Calculated properties

1. Hf₀.₅Zr₀.₅O₂ in the centrosymmetric, antipolar orthorhombic Pbca structure, -1% biaxial strain relative to the polar phase's (011) plane, lowest-energy orientation for this phase, one Hf₁₆Zr₁₆O₆₄ SQS cell: r2SCAN+rVV10 (remark: not checked against measurements) shortest edge of the pseudocubic cell 5.014 Å, middle edge of the pseudocubic cell 5.061 Å, longest edge of the pseudocubic cell 5.198 Å
2. Sc-substituted polar orthorhombic HfO₂ with Sc on 6.25% of cation sites and 1.56% of the O sites vacant to compensate it, 0% biaxial strain relative to the polar phase's (001) plane, lowest-energy orientation for this phase, one Hf₃₀Sc₂O₆₃ SQS cell: DFT (PBEsol) (remark: not checked against measurements) shortest edge of the pseudocubic cell 5.017 Å, middle edge of the pseudocubic cell 5.053 Å, longest edge of the pseudocubic cell 5.221 Å
3. Zn-substituted polar orthorhombic ZrO₂ with Zn on 3.12% of cation sites and 1.56% of the O sites vacant to compensate it, -2% biaxial strain relative to the polar phase's (111) plane, lowest-energy orientation for this phase, one Zr₃₁ZnO₆₃ SQS cell: DFT (LDA) (remark: not checked against measurements) shortest edge of the pseudocubic cell 4.984 Å, middle edge of the pseudocubic cell 5.009 Å, longest edge of the pseudocubic cell 5.167 Å
4. HfO₂ + 6.25 at.% Sr (cation basis), orthorhombic Pbca, antipolar, with 3.12% of O sites empty to balance the dopant charge, +2% biaxial strain relative to the polar phase's (111) plane, lowest-energy orientation for this phase, one Hf₃₀Sr₂O₆₂ SQS cell: DFT (PBEsol) (remark: not checked against measurements) shortest edge of the pseudocubic cell 5.060 Å, middle edge of the pseudocubic cell 5.139 Å, longest edge of the pseudocubic cell 5.283 Å
5. monoclinic (P21/c) HfO2 with Sc on 12.5% of the cation sites and compensating vacancies on 3.12% of the O sites, clamped to the polar phase's (001) plane at 0% biaxial strain, in its own lowest orientation, one quasi-random Hf28Sc4O62 cell: r2SCAN+rVV10 (remark: not checked against measurements) shortest edge of the pseudocubic cell 5.030 Å, middle edge of the pseudocubic cell 5.204 Å, longest edge of the pseudocubic cell 5.262 Å
6. t-Hf₀.₅Zr₀.₅O₂ (space group P42/nmc) with 3.12% Si on cation sites and 3.12% uncompensated V_O per O site, zero stress, one Zr₁₆Hf₁₅SiO₆₂ special quasirandom structure (SQS): DFT (LDA) (remark: not checked against measurements) shortest edge of the pseudocubic cell 5.005 Å
7. Hf₀.₂₅Zr₀.₇₅O₂:Ca (6.25 cat%) in the monoclinic P21/c phase with compensating V_O on 3.12% of sites, zero stress, one Zr₂₃Hf₇Ca₂O₆₂ special quasirandom structure (SQS): DFT (LDA) (remark: not checked against measurements) shortest edge of the pseudocubic cell 5.091 Å, middle edge of the pseudocubic cell 5.183 Å, longest edge of the pseudocubic cell 5.250 Å
8. cation–anion co-doped tetragonal Hf₀.₅Zr₀.₅O₂ (P42/nmc) with Ta on 12.5% of cation sites and N on 6.25% of anion sites, zero stress, one Hf₁₄Zr₁₄Ta₄O₆₀N₄ special quasirandom structure (SQS): r2SCAN+rVV10 (remark: not checked against measurements) shortest edge of the pseudocubic cell 5.050 Å, middle edge of the pseudocubic cell 5.075 Å, longest edge of the pseudocubic cell 5.200 Å
9. HfO₂ + 6.25 at.% Gd (cation basis), orthorhombic Pbca, antipolar, with 1.56% of O sites empty to balance the dopant charge, 0% biaxial strain relative to the polar phase's (001) plane, lowest-energy orientation for this phase, one Hf₃₀Gd₂O₆₃ SQS cell: DFT (r2SCAN) (remark: not checked against measurements) shortest edge of the pseudocubic cell 5.049 Å, middle edge of the pseudocubic cell 5.083 Å, longest edge of the pseudocubic cell 5.267 Å
10. HfO₂ with the monoclinic P21/c structure and dual cation substitution by Ca (6.25%) and W (6.25%), zero stress, one Hf₂₈Ca₂W₂O₆₄ special quasirandom structure (SQS): r2SCAN+rVV10 (remark: not checked against measurements) shortest edge of the pseudocubic cell 5.097 Å, middle edge of the pseudocubic cell 5.193 Å, longest edge of the pseudocubic cell 5.256 Å
11. polar orthorhombic (Pca21) HfO2 with Ce on 12.5% of the cation sites, clamped to the polar phase's (001) plane at 0% biaxial strain, in its own lowest orientation, one quasi-random Hf28Ce4O64 cell: DFT (LDA) (remark: not checked against measurements) shortest edge of the pseudocubic cell 5.032 Å, middle edge of the pseudocubic cell 5.061 Å, longest edge of the pseudocubic cell 5.218 Å
12. Al/W co-doped tetragonal HfO₂ (P42/nmc) with 12.5% Al and 6.25% W on the cation sites, zero stress, one Hf₂₆Al₄W₂O₆₄ special quasirandom structure (SQS): DFT (PBEsol) (remark: not checked against measurements; the tetragonal cell is distorted, and is tetragonal only on average) shortest edge of the pseudocubic cell 5.007 Å, middle edge of the pseudocubic cell 5.027 Å, longest edge of the pseudocubic cell 5.191 Å
13. Hf₀.₅Zr₀.₅O₂ + 12.5 at.% Ga (cation basis), orthorhombic Pbca, antipolar, with 3.12% of O sites empty to balance the dopant charge, +2% biaxial strain relative to the polar phase's (001) plane, lowest-energy orientation for this phase, one Hf₁₄Zr₁₄Ga₄O₆₂ SQS cell: DFT (LDA) (remark: not checked against measurements) shortest edge of the pseudocubic cell 4.856 Å, middle edge of the pseudocubic cell 5.074 Å, longest edge of the pseudocubic cell 5.296 Å
14. Ca-substituted polar orthorhombic HfO₂ with Ca on 6.25% of cation sites and 3.12% of the O sites vacant to compensate it, -2% biaxial strain relative to the polar phase's (001) plane, lowest-energy orientation for this phase, one Hf₃₀Ca₂O₆₂ SQS cell: DFT (r2SCAN) (remark: not checked against measurements) shortest edge of the pseudocubic cell 4.933 Å, middle edge of the pseudocubic cell 5.152 Å, longest edge of the pseudocubic cell 5.283 Å
15. Hf₀.₅Zr₀.₅O₂ in the polar orthorhombic phase (space group Pca2_1, No. 29) with uncompensated V_O on 1.56% of O sites, 0% biaxial strain relative to the polar phase's (001) plane, lowest-energy orientation for this phase, one Hf₁₆Zr₁₆O₆₃ SQS cell: DFT (r2SCAN) (remark: not checked against measurements) shortest edge of the pseudocubic cell 5.052 Å, middle edge of the pseudocubic cell 5.070 Å, longest edge of the pseudocubic cell 5.264 Å
16. polar orthorhombic (Pca21) ZrO2 with Ba on 6.25% of the cation sites and compensating vacancies on 3.12% of the O sites, clamped to the polar phase's (111) plane at +2% biaxial strain, in its own lowest orientation, one quasi-random Zr30Ba2O62 cell: DFT (r2SCAN) (remark: not checked against measurements; the best-oriented polar phase is strongly distorted) shortest edge of the pseudocubic cell 5.125 Å, middle edge of the pseudocubic cell 5.197 Å, longest edge of the pseudocubic cell 5.323 Å